bare Rh(111) surface, S atom (in C4H4S; bonded to C, and to 2 Rh of the surface) of reacted thiophene (rearranged), adsorption density 1.01 nm⁻² | RPBE ΔSCF on r2SCAN+rVV10 geometries (remark: not checked against measurements; other products may be lower) | core-level S 2p3/2 binding-energy shift (relative to S bonded to 2 C in gaseous thiophene, after adding the adsorbate-free surface's work function) -2.38 eV
amorphous SiO2 with 4.1 OH groups/nm², C atom (in a molecule with no bond to the surface; bonded to H and 2 C; one of 5 alike) of intact adsorbed SiPh(OMe)3, adsorption density 0.69 nm⁻² | r2SCAN ΔSCF on r2SCAN+rVV10 geometries (remark: its lab check passed, but had no case like this; one small patch, and a learned potential made the glass; the surface is metastable, as it has a lower form) | core-level C 1s binding energy (from the vacuum level of the adsorbate-free surface, calibrated to one measured line) 289.63 eV
perovskite SrTiO3 with 1 Ba for Sr in 4 formula units, (001) film clamped to the lattice of LaNiO3, space group Cmm2, pseudocubic axes a ≤ b | DFT (LDA) (remark: the same calculation in r2SCAN+rVV10 missed its lab check; for one orientation of the dopants; the cell is polar, so this may be a frozen ferroelectric's response; r2SCAN+rVV10 missed a lab check of how strain shifts anatase's soft mode; omits the quantum motion that keeps real SrTiO3 non-polar) | soft-mode frequency along a 186 cm-1 | soft-mode frequency along b 99 cm-1 | soft-mode frequency along c 114 cm-1 | soft-mode share of the ionic permittivity along a 0.12 | soft-mode share of the ionic permittivity along b 0.20 | soft-mode share of the ionic permittivity along c 0.15
the gas-phase reaction In(acac) + H2O → In(OH) + Hacac, acac: acetylacetonato | ωB97M(2)//PBE0-D3(BJ) (remark: not checked against measurements) | reaction enthalpy at 298 K 73.0 kJ/mol